First-principles data

## TiAlN2 [I41/amd, #141], O at a vacancy trap on the Ti sublattice, O next to 1 N and 1 Al, one Al atom moved from its own site to a site of Ti, host N displaced off the lattice sites, including the vacancy's formation, O taken from O2 gas, removed Ti referred to the pure element
PBEsol on rescaled r2SCAN geometries results
remark: not checked against measurements; a site further from the vacancy may bind it more
E_sol (no ZPE): 3.46 eV
solution energy E_sol with r²SCAN ZPE: 3.51 eV